crystal & system & method & remark & thermodynamic threshold energy at 0 K [eV] \\
\hline
I⁻ + CBr3⁺ ion-pair channel of gas-phase CBr3I under electron impact & - & r2SCAN-D4//ωB97X-D3(BJ) & not checked against measurements & 6.22 \\
the gas-phase dissociative ionization e⁻ + CH3CHF → CH3CH + F⁺ + 2 e⁻ & parent molecule: 1-fluoroethyl radical & CCSD(T)//ωB97X-D3(BJ) & not checked against measurements; a ground state's spin is unsure & 22.48 \\
MoF4(NCO) + F⁺ + 2e⁻ channel in the electron ionization of gas-phase MoF5(NCO) & - & PBE0-D3(BJ)//ωB97X-D3(BJ) & not checked against measurements & 20.94 \\
SiF2⁻ formation through loss of neutral OH in DEA to gaseous SiF2(OH) & - & CCSD(T)//ωB97X-D3(BJ) & not checked against measurements & 3.15 \\